Calculated properties

We ran DFT (r2SCAN) on Ti$_{4}$HgInC$_{2}$ [P$\bar{6}$m2] and found that its net spin moment is 0.00 Bohr magnetons per atom.
We ran r2SCAN+rVV10 on thortveitite-type indium germanate and found that its net spin moment is 0.00 Bohr magnetons per atom.
When Li$_{2}$HgGeTe$_{4}$ [I$\bar{4}$] is calculated with hybrid DFT (HSE06), the net spin moment is 0.00 Bohr magnetons per atom.
When tin(II) monofluorophosphate [P1] is calculated with DFT (r2SCAN), the net spin moment is 0.00 Bohr magnetons per atom.
We ran r2SCAN+rVV10 on Pd$_{5}$IrTe$_{4}$ [C2] and found that its net spin moment is 0.00 Bohr magnetons per atom.
When Bi$_{2}$S$_{2}$AtI [Pmm2] is calculated with r2SCAN+rVV10, the net spin moment is 0.00 Bohr magnetons per atom.
We ran DFT (r2SCAN) on Al$_{4}$Sb$_{2}$O$_{9}$ [P$\bar{3}$c1] and found that its net spin moment is 0.00 Bohr magnetons per atom.
We ran DFT (r2SCAN) on La5ThAl2 [Amm2] and found that its net spin moment is 0.00 Bohr magnetons per atom.
We ran DFT (r2SCAN) on Rb$_{3}$AgPdO$_{4}$ [Cmcm] and found that its net spin moment is 0.00 Bohr magnetons per atom.
We ran r2SCAN+rVV10 on NeHg2SbF6 [P2/m] and found that its net spin moment is 0.00 Bohr magnetons per atom.
We ran DFT (r2SCAN) on Rh$_{3}$BeZnSi [P3m1] and found that its net spin moment is 0.00 Bohr magnetons per atom.
We ran DFT (r2SCAN) on Na2PtAs2 [P4/mbm] and found that its net spin moment is 0.00 Bohr magnetons per atom.
We ran r2SCAN+D4 on NbSeCl [R3m] and found that its net spin moment is 0.00 Bohr magnetons per atom.
We ran DFT (r2SCAN) on BaCr$_{2}$As$_{2}$ [I4/mmm] and found that its net spin moment is 0.00 Bohr magnetons per atom.
We ran r2SCAN+rVV10 on NaCl-type yttrium monoselenide and found that its net spin moment is 0.00 Bohr magnetons per atom.
We ran r2SCAN+rVV10 on SrSnS$_{2}$ [P3$_{1}$] and found that its net spin moment is 0.00 Bohr magnetons per atom.
When V$_{2}$RhAl$_{2}$ [I4/mmm] is calculated with DFT (r2SCAN), the net spin moment is 0.00 Bohr magnetons per atom.
We ran DFT (r2SCAN) on CaLuO(BO3) [P21/m] and found that its net spin moment is 0.00 Bohr magnetons per atom.
When Na$_{2}$Sn$_{2}$O$_{3}$ [C2] is calculated with DFT (r2SCAN), the net spin moment is 0.00 Bohr magnetons per atom.
We ran DFT (PBE) on Ti$_{3}$InN [Pm$\bar{3}$m] and found that its net spin moment is 0.00 Bohr magnetons per atom.
We ran DFT (PBEsol) on NbW2Al [P42/mmc] and found that its net spin moment is 0.00 Bohr magnetons per atom.
When CoScO$_{3}$ [R3c] is calculated with r2SCAN+rVV10, the net spin moment is 0.00 Bohr magnetons per atom.
We ran DFT (r2SCAN) on Cs$_{3}$PdF$_{5}$ [Pnma] and found that its net spin moment is 0.00 Bohr magnetons per atom.
We ran DFT (r2SCAN) on Na$_{2}$GeTeO$_{6}$ [P$\bar{3}$1c] and found that its net spin moment is 0.00 Bohr magnetons per atom.
When Ag$_{2}$IF·H$_{2}$O [P2$_{1}$] is calculated with r2SCAN+rVV10, the net spin moment is 0.00 Bohr magnetons per atom.
We ran r2SCAN+rVV10 on LiCa4B3N6 [Im-3m] and found that its net spin moment is 0.00 Bohr magnetons per atom.
When Li2GeTe3 [Cmc21] is calculated with hybrid DFT (HSE06), the net spin moment is 0.00 Bohr magnetons per atom.
When Fe$_{3}$Co$_{4}$H [I4/mmm] is calculated with DFT (PBE), the net spin moment is 1.81 Bohr magnetons per atom.
When KAlSiO$_{4}$ [I$\bar{4}$] is calculated with DFT (r2SCAN), the net spin moment is 0.00 Bohr magnetons per atom.
We ran r2SCAN+rVV10 on Na$_{2}$CuSbCl$_{6}$ [R3] and found that its net spin moment is 0.00 Bohr magnetons per atom.
We ran DFT (r2SCAN) on Li$_{2}$Mg$_{3}$As$_{3}$ [I$\bar{4}$m2] and found that its net spin moment is 0.00 Bohr magnetons per atom.
When LiGa$_{2}$ [Immm] is calculated with DFT (r2SCAN), the net spin moment is 0.00 Bohr magnetons per atom.